DFT results

Compound, Space group, Functional, Result
Hf2TiNi4As4, Pm, r2SCAN, Ni–As nearest-neighbor distance 2.32 angstrom; Hf–As nearest-neighbor distance 2.59 angstrom; Ti–As nearest-neighbor distance 2.65 angstrom
ZrV3O9, Cc, r2SCAN+U, total magnetic moment per atom 0.08 Bohr magnetons per atom
CsCrSnS4, Pm, r2SCAN+rVV10 shifted to the HSE06 gap, computed E_onset − Eg 0.58 eV; direct optical absorption onset E_onset at 10 μm⁻¹ 3.21 eV; direct contribution to the absorption coefficient at 589 nm 0.00 per μm; theoretical maximum power conversion efficiency of a 0.5 μm thick solar cell from direct absorption 8.6 %
La2Ir3PtAl4, P-4m2, r2SCAN, reflectivity (450 nm) 56 %; reflectivity (550 nm) 48 %; reflectivity (633 nm) 50 %; reflectivity (650 nm) 51 %